Simulation summary

decomposition of chemisorbed or physisorbed CH2CH to surface-bound CH2C and H on Si/Ti-terminated Ti5Si3(0001)
functional: RPBE//rev-vdW-DF2
remark: not checked against measurements; the program warned about an electronic state; an adsorbed atom has sunk below the surface
reaction energy (each species adsorbed separately): -0.43 eV

sinoite (disilicon dinitride oxide), B atom occupying a Si lattice site (B_Si), net magnetization 1 μB (q = 0), 0 μB (q = -1)
functional: r²SCAN
remark: from an extrapolated curve; such values missed their lab check
relaxation energy (charge 0, from the geometry of charge -1): 0.44 eV
Huang Rhys factor (charge 0, from the geometry of charge -1): 5.8

wurtzite gallium nitride, Sc atom occupying a Ga lattice site adjacent to a Cd atom occupying a Ga lattice site (Sc_Ga–Cd_Ga), charge 0, spin 1/2, about Cs symmetry, nucleus: Ga with 4 N at 1.94 to 1.95 Å, 4.37 Å from the atom with the most spin, mean of 2 alike
functional: HSE06
remark: the isotropic part lacks core polarization
isotropic ⁶⁹Ga hyperfine coupling a: -11.0 MHz
axial ⁶⁹Ga hyperfine coupling b (A∥ = a + 2b): 0.79 MHz

Ru(0001)-(2×2) with 0.25 ML of O in hcp sites, Cl atom (in Cl3Si; bonded to Si; Cl-Si 2.05 Å) of the adsorbed product of the step Si2Cl6 → SiCl3* + SiCl3* (SiCl3 = trichlorosilyl), surface coverage 0.99 nm⁻²
functional: r2SCAN+rVV10
remark: the product may have lower forms
height above the adsorbate-free surface's top heavy atom: 2.7 Å

TaSi2 in P6222, free-standing 0.78 nm thick (10-11) film, 20 atomic layers, both faces Si-terminated and cut 0.67 Å above the next Si layer, 300 K, current along [11-2-3]
functional: PBEsol on rescaled r2SCAN geometries
remark: not checked against measurements
ballistic conductance per width (Fermi level shifted by -0.2 eV): 1.90 G₀/nm
ballistic conductance per width (Fermi level shifted by -0.1 eV): 1.63 G₀/nm
ballistic conductance per width (Fermi level shifted by +0.1 eV): 2.68 G₀/nm
ballistic conductance per width (Fermi level shifted by +0.2 eV): 3.40 G₀/nm

amorphous multicomponent oxide with In, Ga and Zn cations in a mole ratio of 10:1:1, O atom (neighbours Ga at 1.98 Å (which has 4 O), In at 2.10 Å (5 O), Zn at 2.11 Å (4 O); 2.47 Å from the defect) at an O vacancy holding one H (charge +1; as H on metal; the missing O was bonded to 1 In, 1 Ga and 1 Zn; nearest metals Ga at 1.8 Å, Zn at 2.0 Å, In at 2.2 Å, In at 3.3 Å and In at 3.7 Å)
functional: r²SCAN
remark: not checked against measurements; a learned potential made the glass; the structure isn't a minimum in HSE06; without the cell's charged background, about 0.2 eV higher per unit of positive charge; with the core hole its sign may differ
initial-state O 1s binding-energy shift (relative to its element's mean in the defect-free film): 0.22 eV
initial-state O 1s binding-energy shift (relative to the same atom without the defect): 0.34 eV

θ-alumina, Si atom occupying an Al lattice site adjacent to a Mg atom occupying an Al lattice site (Si_Al–Mg_Al), most favourable atomic arrangement for each defect charge
functional: r²SCAN
remark: the pair may not be bound; not checked against measurements
lowest principal value of the elastic dipole (positive if it expands the crystal) (charge -2, Fermi level at the valence band top): 4.2 eV
middle principal value of the elastic dipole (positive if it expands the crystal) (charge -2, Fermi level at the valence band top): 13.0 eV
highest principal value of the elastic dipole (positive if it expands the crystal) (charge -2, Fermi level at the valence band top): 21.2 eV

Ge(111) capped by a monolayer of H, one on each topmost Ge, etch step (*Ge)GeCl3 + Cl(g) → *Ge• + GeCl4(g) (Cl• breaking the last Ge-Ge back bond), surface area of 1.25 nm² per cell
functional: RPBE//r2SCAN+rVV10
remark: not checked against measurements; its electronic state is in doubt; without the halogen atom's spin-orbit coupling
reaction energy (from the separated reactants to the separated products): -1.88 eV
reaction energy (from the separated reactants to the adsorbed products, before desorption): -1.70 eV

ordered Mg0.5Zn0.5Se in P-4m2, Al atom occupying a Mg lattice site (Al_Mg), ordered phase of the alloy
functional: r2SCAN+rVV10
Bader charge of the Al atom (defect charge +1): 2.25 e

O vacancy near the interface of amorphous Al2O3 on single-layer WSe2, 1.7 Å into the amorphous Al2O3 from interface 1, total charge +2, reaction: H in the O vacancy + H on a nearby anion → the vacancy + H2
functional: HISS
remark: one path at one site in one model; the vacancy has moved by the end; may include a change elsewhere in the stack; a higher saddle may be missing; more than one step, with one saddle converged; not checked against measurements
reverse barrier: 2.26 eV

splitting of the Ge-Ge bond by aqueous F⁻ in the Ge(GeH3)(OH)F-GeH3 cluster representing germanium, explicit solvation by 3 further H2O, 1 mol dm⁻³ etchant, by an associative mechanism
functional: ωB97M-V/SMD//B3LYP-D4
remark: this method missed its lab check
electronic energy of the reactant complex relative to the separated reactants: -46.2 kJ/mol
electronic energy of the first transition state relative to the separated reactants (Ge-F forms): -38.8 kJ/mol
electronic energy of the first intermediate relative to the separated reactants (adduct): -57.1 kJ/mol
electronic energy of the second transition state relative to the separated reactants (Ge-O forms and Ge-Ge breaks): 56.9 kJ/mol
electronic energy of the second intermediate relative to the separated reactants (with the bond broken and a new group on the center): 41.6 kJ/mol
electronic energy of the third transition state relative to the separated reactants (H transfer): 57.4 kJ/mol

α-cristobalite SiO2(101) with 4.9 single silanols per nm², reaction O-SiH(NMe2)2* + NH3 → O-Si(NH2)(NMe2)2* + H2 (co-reactant's ligand exchange; following O-H* + SiH(NMe2)3 → O-SiH(NMe2)2* + HNMe2; the grafted Si is bonded to one O of the surface), 1.63 nm² cell
functional: r2SCAN+rVV10
length of the new Si-N bond in the product: 1.74 Å
length of the new H-O bond in the product: 0.99 Å

bare W(110), Ti atom (in I3Ti; bonded to 3 I, and to 4 W of the surface) of reacted TiI4 (split into I3Ti (on W) and I (on W)), coverage 0.88 per nm²
functional: PBEsol ΔSCF on r2SCAN+rVV10 geometries
remark: not checked against measurements; other products may be lower; less sure for a transition metal in a compound
core-level Ti 2p3/2 binding-energy shift (relative to Ti bonded to 4 I in gaseous titanium tetraiodide, after adding the adsorbate-free surface's work function): -3.83 eV

Pd3Be in Cmcm
functional: RPBE + Boltzmann transport
remark: the same calculation in r2SCAN missed its lab check
phonon-limited resistivity at 373 K (along a): 5.46 μΩ cm
phonon-limited resistivity at 373 K (along b): 8.17 μΩ cm
phonon-limited resistivity at 373 K (along c): 11.4 μΩ cm
phonon-limited resistivity at 373 K (averaged over directions): 7.62 μΩ cm

excess Mg atom in non-crystalline Si4O5N2, averaged over the lowest-energy site in each cell
functional: DD-PBE0 on r2SCAN geometries
remark: not checked against measurements; a learned potential made the glass; this method may prefer other sites
transition level above valence band (+2/0): 3.71 eV

zircon-type hafnium silicate, Ti atom occupying a Hf lattice site adjacent to a N atom occupying an O lattice site (Ti_Hf–N_O), charge 0, spin 1/2, about Cs symmetry, nucleus: O with 1 Si at 1.62 Å and 2 Hf at 2.11 to 2.26 Å, 2.84 Å from the atom with the most spin, mean of 2 alike
functional: PBEsol on HSE06 geometries
isotropic ¹⁷O hyperfine coupling a: -0.97 MHz
axial ¹⁷O hyperfine coupling b (A∥ = a + 2b): -3.23 MHz
net spin on the atom (in its Voronoi cell): 0.018 electrons

otherwise H-covered 3C-SiC(001)-2×1, reaction SiH2(g) → SiH2* (addition to dangling bonds; the Si atom bridges the two sites) at the two atoms of one dimer (bare Si and bare Si), 1.52 nm² cell
functional: HSE06-D3(BJ)//r2SCAN+rVV10
remark: not checked against measurements; a structure isn't fully relaxed; other bonds change too; the product isn't quite the equation's
reaction energy (from the separated reactants to the product): -4.34 eV

AlN(10-10) (clean surface), C atom (in C6H16NSi; bonded to H, 2 C and N; one of 2 alike) of reacted SiH3(NiPr2) (split into C6H16NSi (on Al and N) and H (on Al)), surface coverage 1.08 nm⁻²
functional: r2SCAN ΔSCF on r2SCAN+rVV10 geometries
remark: its lab check passed, but had no case like this; other products may be lower
core-level C 1s binding energy (from the vacuum level of the adsorbate-free surface, calibrated to one measured line): 291.63 eV

Ni(cyclo[CCHCHCHCH])(CH2CHCH2) adsorbed on Ni/Si-terminated NiSi(010) (axes b < a < c)
functional: optB88-vdW//rev-vdW-DF2
remark: the same calculation in rev-vdW-DF2 missed its lab check; an adsorbate's ring lies on the surface, and has nearly left its metal
formation energy (against Ni(s), CH4(g) and H2(g)): 6.98 eV

amorphous In-Zn oxide (In:Zn = 1:5), O atom (bonded to 4 Zn; 2.88 Å from the defect) at an O vacancy holding two H (charge +2; as one H on metal and a hydroxyl; the missing O was bonded to 4 Zn; nearest metals Zn at 1.7 Å, Zn at 2.0 Å, Zn at 2.2 Å, Zn at 2.6 Å and In at 3.1 Å)
functional: HSE06 on r2SCAN geometries
remark: such values missed their lab check; a learned potential made the glass; includes a lasting rearrangement of the glass
quadrupole coupling C_Q of ¹⁷O: 4.03 MHz

diamond cubic silicon in Fd-3m, Si interstitial adjacent to Bi at a substitutional site (Si_i–Bi_Si), net magnetization 1 μB (q = 0), 0 μB (q = -1)
functional: HSE06
remark: it has rearranged away from the named sites; such values missed their lab check
relaxation energy (charge 0, from the geometry of charge -1): 0.04 eV
Huang Rhys factor (charge 0, from the geometry of charge -1): 1.8
effective phonon energy (charge 0, along the 0/-1 configuration coordinate): 20 meV
relaxation energy (charge -1, from the geometry of charge 0): 0.03 eV
Huang Rhys factor (charge -1, from the geometry of charge 0): 1.8
effective phonon energy (charge -1, along the 0/-1 configuration coordinate): 19 meV

Mo3Si (trimolybdenum silicide) in Pm-3n, S interstitial (S_i), H2S and H2 partial pressures of 1 bar each, compound formation neglected
functional: r2SCAN+rVV10 on rescaled r2SCAN geometries
remark: not checked against measurements
log10 of the solubility in S atoms per host atom (100 °C): -79.6
log10 of the solubility in S atoms per host atom (400 °C): -45.0
log10 of the solubility in S atoms per host atom (800 °C): -28.8

hydroxylated monoclinic ZrO2(-111), with 4.5 bridging OH per nm², surface O atom (bonded to 3 Zr, and to Al of the adsorbate; 0.9 Å below the adsorbate-free surface's top heavy atom) beside the adsorbed product of the step O-H* + AlMe2Cl → O-AlMeCl* + CH4, coverage 0.75 per nm²
functional: PBEsol ΔSCF on r2SCAN+rVV10 geometries
remark: its lab check passed, but had no case like this; the product may have lower forms
core-level O 1s binding energy (from the vacuum level of the adsorbate-free surface, calibrated to one measured line): 535.05 eV
core-level O 1s binding-energy shift (relative to the substrate's own line): 0.22 eV

periclase (magnesium oxide), Ti atom occupying a Mg lattice site adjacent to a N atom occupying an O lattice site (Ti_Mg–N_O), most favourable atomic arrangement for each defect charge
functional: r²SCAN
remark: the supercell may bias an open shell's anisotropy; not checked against measurements
lowest principal value of the elastic dipole (positive if it expands the crystal) (charge -1, Fermi level at the valence band top): 7.4 eV
middle principal value of the elastic dipole (positive if it expands the crystal) (charge -1, Fermi level at the valence band top): 7.8 eV
highest principal value of the elastic dipole (positive if it expands the crystal) (charge -1, Fermi level at the valence band top): 9.7 eV